- C2 Fe1 Mg1 O6 (space group R-3): DFT (r2SCAN) theoretical electronic band gap 0.00 eV
- Ru7Ir (space group P4/mmm): DFT (PBEsol) (remark: doubtful: the cell is unstable against strain in DFT) second-order elastic constant C11 568.2 GPa, second-order elastic constant C12 110.3 GPa, second-order elastic constant C13 216.7 GPa, second-order elastic constant C33 579.4 GPa, second-order elastic constant C44 153.3 GPa
- Ag2 Al3 Mo2 Ni1 (space group P4mm): DFT (PBEsol) min. optical phonon freq. at Γ (imag. as negative) 100.4 cm⁻¹
- Al6 Co1 La1 (space group P4/mmm): hybrid DFT (HSE06) D(E) averaged from about 0.2 eV below to about 0.2 eV above E_F 0.354 states/eV per atom, VRH shear modulus G 55.28 GPa, Young's modulus (Voigt–Reuss–Hill average) 138.0 GPa, second-order elastic constant C11 157.1 GPa, second-order elastic constant C12 59.62 GPa, second-order elastic constant C13 55.75 GPa
- ZnSnO2 (space group Imma): r2SCAN+D3(BJ) volume 16.5 Å³ per atom
- ZrTaS2Te2 (space group P3m1), -3.6% uniaxial strain along [1-100], other dimensions held: r2SCAN+D3(BJ) ⟨d_NN⟩ 2.604 Å, shortest S nearest-neighbour distance 2.473 Å, maximum distance from S to its first-shell neighbors 2.523 Å
- Li2 Na2 O2 S2 Ti1 (space group C2/m), at 8 GPa: hybrid DFT (HSE06) theoretical electronic band gap 0.95 eV
- Co1 In1 Mn2 (space group F-43m), +1.2% (001) biaxial strain: DFT (PBEsol) (remark: doubtful) D(E) averaged from about 0.2 eV below to about 0.2 eV above E_F 0.612 states/eV per atom, Fermi velocity averaged over the Fermi surface 1.752 10⁵ m/s, electron spin polarization in an energy window around E_F 8.53 %, largest local magnetic moment (spin contribution) 3.114 μB, magnetocrystalline anisotropy energy (MAE, easy axis positive) -0.011 meV/atom, K_u -0.135 MJ/m³
- Al1 Mn1 Pd6 (space group P4/mmm): DFT (PBEsol) theoretical electronic band gap 0.00 eV
- A-Dy2O3, lattice fixed to that of Pm2O3: PBEsol+SOC net magnetization 1.96 Bohr magnetons per atom
- Fe1 Sn2 (space group I4/mcm): WC net magnetization 0.46 Bohr magnetons per atom
- Te4 Ti5 (space group I4/m), +1.6% (100) biaxial strain: DFT (r2SCAN) c 3.817 Å, density 6.283 g/cm^3, ⟨d_NN⟩ 2.805 Å, shortest Ti nearest-neighbour distance 2.784 Å, maximum distance from Ti to its first-shell neighbors 3.001 Å, out-of-plane strain normal to (100) -1.726 % [expt.: unstrained Te4 Ti5 (Te4 Ti5 type, I4/m): a = 10.16, c = 3.77 Å]
- Ca1 Mn2 O5 (space group Pmmn): MS2 net magnetization 0.00 Bohr magnetons per atom
- Mn3N (space group P6322): DFT (PBEsol) volume 9.4 Å³ per atom
- Hf1 N6 Zr5 (space group P-62m): SevenNet-0 (machine-learned potential) volume 13.4 Å³ per atom
- Cr3Mn4 (space group I4/mmm): MEAM (force field) bulk elastic modulus 152 GPa
- β-cristobalite SiO2 (space group Fd-3m), under uniaxial strain of +1.5% in the [111] direction: non-SCC DFTB (tight binding) strain energy 2.396 meV/atom, uniaxial stress (tension positive) 3.180 GPa
- Cu1 Ge3 Sc2 (space group P-6m2): PET-OMAD-S (machine-learned potential) E_f -0.51 eV atom⁻¹
- Bi1 Na2 Rb1 (space group Pmmn): hybrid DFT (HSE06) theoretical electronic band gap 0.33 eV
- MoPt3Cu2 (space group P4/mmm), +1% biaxial strain in the (001) plane: PET-OMAD-S (machine-learned potential) strain energy 1.876 meV/atom, average in-plane stress (tensile positive) 2.138 GPa
- Pd2 W3 (space group I4/mmm), +2% (110) biaxial strain: TM D(E) averaged from about 0.2 eV below to about 0.2 eV above E_F 0.769 states/eV per atom
- InScAl2N4 (space group P3m1), on the lattice of InGaAl2N4: evGW0@r2SCAN theoretical electronic band gap 3.02 eV
- NiSn2P3 (space group Cm): DFT (PBEsol) D(E) averaged from about 0.4 eV below to about 0.4 eV above E_F 0.285 states/eV per atom
- C5H8Se3 (space group C2/c): rVV10 E_f 0.00 eV atom⁻¹